Calculated properties

An O atom (bonded to 2 In and 1 Ga; 2.77 Å from the defect) at an O vacancy (charge +2; the missing O was bonded to 3 In and 1 Ga; nearest metals In at 2.4 Å, Ga at 2.5 Å, In at 2.5 Å, In at 2.6 Å and Ga at 3.3 Å) in a-InGaO (In:Ga = 2:1) was studied in r²SCAN (remark: not checked against measurements; a learned potential made the glass; includes a lasting rearrangement of the glass; without the cell's charged background, about 0.2 eV higher per unit of positive charge; with the core hole its sign may differ), where its initial-state contribution to the O 1s binding energy shift from the average over O atoms in the defect-free film equals 0.12 eV and its O 1s BE shift (initial state only, same atom, defective minus pristine) equals 0.34 eV.

Within r²SCAN, an O atom (bonded to 2 Ga; 3.73 Å from the defect) at interstitial H (charge +1; as a hydroxyl; nearest metals Ga at 2.3 Å, Zn at 2.4 Å, Zn at 2.8 Å, Ga at 3.0 Å and Ga at 3.3 Å) in a-GaZnO (Ga:Zn = 5:1) (remark: not checked against measurements; a learned potential made the glass; without the cell's charged background, about 0.2 eV higher per unit of positive charge; with the core hole its sign may differ) is found to have an initial-state contribution to the O 1s binding energy shift from the average over O atoms in the defect-free film of 0.01 eV and an O 1s BE shift (initial state only, same atom, defective minus pristine) of 0.01 eV.

An O atom (bonded to 1 In, 1 Ga and 1 Zn; 3.37 Å from the defect) at an O vacancy (charge 0; the missing O was bonded to 1 In, 1 Ga and 1 Zn; nearest metals Zn at 2.1 Å, In at 2.3 Å, Ga at 2.5 Å, Ga at 2.6 Å and Zn at 3.2 Å) in amorphous In-Ga-Zn oxide (In:Ga:Zn = 3:2:1) was studied in r²SCAN (remark: not checked against measurements; a learned potential made the glass; with the core hole its sign may differ), where its initial-state contribution to the O 1s binding energy shift from the average over O atoms in the defect-free film equals -0.31 eV and its O 1s BE shift (initial state only, same atom, defective minus pristine) equals -0.13 eV.

Within r²SCAN, an O atom (bonded to 3 In; 3.35 Å from the defect) at interstitial H (charge +1; as a hydroxyl; nearest metals Zn at 2.4 Å, In at 2.6 Å, In at 2.7 Å, In at 3.0 Å and In at 3.1 Å) in a-InZnO (In:Zn = 5:1) (remark: not checked against measurements; a learned potential made the glass; without the cell's charged background, about 0.2 eV higher per unit of positive charge; with the core hole its sign may differ) is found to have an initial-state contribution to the O 1s binding energy shift from the average over O atoms in the defect-free film of 0.14 eV and an O 1s BE shift (initial state only, same atom, defective minus pristine) of 0.23 eV.

An O atom (bonded to 2 In and 2 Zn; 2.91 Å from the defect) at an O vacancy holding one H (charge -1; as H on metal; the missing O was bonded to 3 In and 1 Zn; nearest metals Zn at 1.8 Å, In at 1.9 Å, Zn at 2.0 Å, In at 2.8 Å and In at 3.7 Å) in a-InZnO (In:Zn = 1:3) was studied in r²SCAN (remark: not checked against measurements; a learned potential made the glass; it may ionize in a larger cell; metals trap two of the electrons, and in HSE06 such forms are almost never as stable as charge +1; includes a lasting rearrangement of the glass; without the cell's charged background, about 0.2 eV higher per unit of positive charge; with the core hole its sign may differ), where its initial-state contribution to the O 1s binding energy shift from the average over O atoms in the defect-free film equals -0.05 eV and its O 1s BE shift (initial state only, same atom, defective minus pristine) equals 0.19 eV.

Within r²SCAN, an O atom (bonded to 1 In, 1 Ga and 1 Zn; 2.93 Å from the defect) at an O vacancy holding one H (charge -1; as H on metal; the missing O was bonded to 2 In, 1 Ga and 1 Zn; nearest metals In at 1.8 Å, In at 2.2 Å, Ga at 2.4 Å, Zn at 2.8 Å and Zn at 3.4 Å) in In-Ga-Zn oxide (amorphous, 2:1:3 metal atomic ratio) (remark: not checked against measurements; a learned potential made the glass; it may ionize in a larger cell; metals trap two of the electrons, and in HSE06 such forms are almost never as stable as charge +1; includes a lasting rearrangement of the glass; without the cell's charged background, about 0.2 eV higher per unit of positive charge; with the core hole its sign may differ) is found to have an initial-state contribution to the O 1s binding energy shift from the average over O atoms in the defect-free film of 0.06 eV and an O 1s BE shift (initial state only, same atom, defective minus pristine) of 0.15 eV.

Within r²SCAN, an O atom (bonded to 3 Ga and 1 Zn; to 1 In and 2 Ga without the defect; 2.60 Å from the defect) at interstitial H (charge -1; as H on metal; nearest metals In at 1.8 Å, Ga at 2.2 Å, Ga at 2.5 Å, Ga at 2.7 Å and In at 2.8 Å) in In-Ga-Zn oxide (amorphous, 1:4:1 metal atomic ratio) (remark: not checked against measurements; a learned potential made the glass; usually not the lowest form at this charge; includes a lasting rearrangement of the glass; without the cell's charged background, about 0.2 eV higher per unit of positive charge; with the core hole its sign may differ) is found to have an initial-state contribution to the O 1s binding energy shift from the average over O atoms in the defect-free film of -0.48 eV and an O 1s BE shift (initial state only, same atom, defective minus pristine) of 0.01 eV.

Within r²SCAN, an O atom (bonded to 2 Ga and 1 Zn; 3.34 Å from the defect) at an O vacancy (charge 0; the missing O was bonded to 1 In, 1 Ga and 1 Zn; nearest metals Ga at 1.6 Å, Zn at 1.8 Å, In at 2.5 Å, Zn at 3.2 Å and Ga at 3.3 Å) in amorphous In-Ga-Zn oxide (In:Ga:Zn = 1:2:1) (remark: not checked against measurements; a learned potential made the glass; with the core hole its sign may differ) is found to have an initial-state contribution to the O 1s binding energy shift from the average over O atoms in the defect-free film of -0.39 eV and an O 1s BE shift (initial state only, same atom, defective minus pristine) of 0.09 eV.

Within r²SCAN, an O atom (bonded to 2 In and 1 Ga; to 2 In, 1 Ga and 1 Zn without the defect; 3.18 Å from the defect) at an O vacancy holding two H (charge 0; as two H on metals; the missing O was bonded to 1 In and 3 Zn; nearest metals Zn at 1.8 Å, In at 1.9 Å, Zn at 2.0 Å, Zn at 3.2 Å and Zn at 3.2 Å) in amorphous InGaZnO4 of low density (4.75 g/cm³) (remark: not checked against measurements; a learned potential made the glass; includes a lasting rearrangement of the glass; with the core hole its sign may differ) is found to have an initial-state contribution to the O 1s binding energy shift from the average over O atoms in the defect-free film of 0.01 eV and an O 1s BE shift (initial state only, same atom, defective minus pristine) of -0.12 eV.

An O atom (bonded to 1 In and 2 Ga; 2.77 Å from the defect) at an O vacancy (charge +2; the missing O was bonded to 1 In and 3 Ga; nearest metals Ga at 1.8 Å, Ga at 2.3 Å, In at 2.8 Å, Ga at 3.2 Å and Ga at 3.5 Å) in a-InGaO (In:Ga = 1:2) was studied in r²SCAN (remark: not checked against measurements; a learned potential made the glass; without the cell's charged background, about 0.2 eV higher per unit of positive charge; with the core hole its sign may differ), where its initial-state contribution to the O 1s binding energy shift from the average over O atoms in the defect-free film equals 0.50 eV and its O 1s BE shift (initial state only, same atom, defective minus pristine) equals 0.04 eV.

Within r²SCAN, an O atom (bonded to 4 Zn; 3.00 Å from the defect) at an O vacancy with one H 3.4 Å away (charge -1; as H on metal; the missing O was bonded to 1 Ga and 2 Zn; the metals nearest to the vacant site are Zn at 1.6 Å, Zn at 1.7 Å, Zn at 2.1 Å, Zn at 2.2 Å and Zn at 3.3 Å) in In-Ga-Zn oxide (amorphous, 1:1:4 metal atomic ratio) (remark: not checked against measurements; a learned potential made the glass; it may ionize in a larger cell; metals trap two of the electrons, and in HSE06 such forms are almost never as stable as charge +1; includes a lasting rearrangement of the glass; without the cell's charged background, about 0.2 eV higher per unit of positive charge; with the core hole its sign may differ) is found to have an initial-state contribution to the O 1s binding energy shift from the average over O atoms in the defect-free film of -0.07 eV and an O 1s BE shift (initial state only, same atom, defective minus pristine) of -0.07 eV.

Within r²SCAN, an O atom (bonded to 3 Ga; to 1 In and 2 Ga without the defect; 3.62 Å from the defect) at interstitial H (charge +1; as a hydroxyl; nearest metals Ga at 2.3 Å, Ga at 2.5 Å, Ga at 2.5 Å, Ga at 2.9 Å and Zn at 3.0 Å) in In-Ga-Zn oxide (amorphous, 2:3:1 metal atomic ratio) (remark: not checked against measurements; a learned potential made the glass; includes a lasting rearrangement of the glass; without the cell's charged background, about 0.2 eV higher per unit of positive charge; with the core hole its sign may differ) is found to have an initial-state contribution to the O 1s binding energy shift from the average over O atoms in the defect-free film of 0.63 eV and an O 1s BE shift (initial state only, same atom, defective minus pristine) of 0.92 eV.

Within r²SCAN, an O atom (bonded to 3 Ga; 2.92 Å from the defect) at an O vacancy holding one H (charge +1; as H on metal; the missing O was bonded to 2 Ga and 1 Zn; nearest metals Ga at 1.8 Å, Zn at 2.1 Å, Ga at 2.7 Å, Ga at 3.6 Å and Ga at 3.6 Å) in a-GaZnO (Ga:Zn = 2:1) (remark: not checked against measurements; a learned potential made the glass; without the cell's charged background, about 0.2 eV higher per unit of positive charge; with the core hole its sign may differ) is found to have an initial-state contribution to the O 1s binding energy shift from the average over O atoms in the defect-free film of 0.04 eV and an O 1s BE shift (initial state only, same atom, defective minus pristine) of -0.04 eV.

Within r²SCAN, an O atom (bonded to 1 Ga and 3 Zn; 3.00 Å from the defect) at an O vacancy with one H 3.1 Å away (charge -1; as H on metal; the missing O was bonded to 1 In, 1 Ga and 2 Zn; the metals nearest to the vacant site are In at 1.7 Å, In at 2.1 Å, Zn at 2.2 Å, Ga at 2.7 Å and Zn at 3.2 Å) in In-Ga-Zn oxide (amorphous, 1:1:2 metal atomic ratio) (remark: not checked against measurements; a learned potential made the glass; metals trap two of the electrons, and in HSE06 such forms are almost never as stable as charge +1; includes a lasting rearrangement of the glass; without the cell's charged background, about 0.2 eV higher per unit of positive charge; with the core hole its sign may differ) is found to have an initial-state contribution to the O 1s binding energy shift from the average over O atoms in the defect-free film of 0.06 eV and an O 1s BE shift (initial state only, same atom, defective minus pristine) of 0.15 eV.

Within r²SCAN, an O atom (neighbours Ga at 1.83 Å (which has 5 O), Ga at 1.92 Å (5 O), Ga at 1.93 Å (5 O); 2.35 Å from the defect) at interstitial H (charge -1; as H on metal; nearest metals Ga at 1.6 Å, Ga at 2.0 Å, Ga at 2.7 Å, Ga at 2.9 Å and Ga at 2.9 Å) in amorphous Ga2O3 (remark: not checked against measurements; a learned potential made the glass; usually not the lowest form at this charge; without the cell's charged background, about 0.2 eV higher per unit of positive charge; with the core hole its sign may differ) is found to have an initial-state contribution to the O 1s binding energy shift from the average over O atoms in the defect-free film of -0.68 eV and an O 1s BE shift (initial state only, same atom, defective minus pristine) of -0.81 eV.

An O atom (bonded to 4 Zn; 3.21 Å from the defect) at an O vacancy holding one H (charge +1; as H on metal; the missing O was bonded to 4 Zn; nearest metals Zn at 1.9 Å, Zn at 1.9 Å, Zn at 2.4 Å, Zn at 3.1 Å and Zn at 3.2 Å) in a-InZnO (In:Zn = 1:2) was studied in r²SCAN (remark: not checked against measurements; a learned potential made the glass; without the cell's charged background, about 0.2 eV higher per unit of positive charge; with the core hole its sign may differ), where its initial-state contribution to the O 1s binding energy shift from the average over O atoms in the defect-free film equals -0.12 eV and its O 1s BE shift (initial state only, same atom, defective minus pristine) equals -0.08 eV.